Simulation summary

| Formula | Case | Functional | Remark | Result |
|---|---|---|---|---|
| the reaction Ta(CH3)2(NH)Cl2* + H* → Ta(CH3)(NH)Cl2* + CH4* on N-terminated ε-TaN(10-11) | - | rev-vdW-DF2 | this method puts whole depositions too far uphill | Δ_rE for separately adsorbed species -0.36 eV |
| Ge-on-Hf substitutional defect near the amorphous HfO₂/amorphous InGaZn₄O₇ heterointerface | interface 1, depth 1.1 Å into a-HfO₂, 5 oxygen neighbors | HISS | one site in one model; includes a wider rearrangement of the stack; involves a charge at which the stack's own anions bond to each other; the same calculation in HSE06 missed its lab check | +2/0 trap level above the valence band edge of amorphous InGaZn₄O₇ 1.67 eV |